First-principles data

formula  symmetry  system  theory  result
MgZn6O7  Cm  +0.5% biaxial strain in the (001) plane  rigid-ion Morse (force field)  energy relative to the unstrained cell 0.219 meV/atom; mean in-plane stress, positive in tension 0.589 GPa
trigonal InGaNAs  P3m1  uniaxial [0001] strain of +3%  PET-MAD-S 1.6 (machine-learned potential)  energy relative to the unstrained cell 8.200 meV/atom; uniaxial stress, positive in tension 4.596 GPa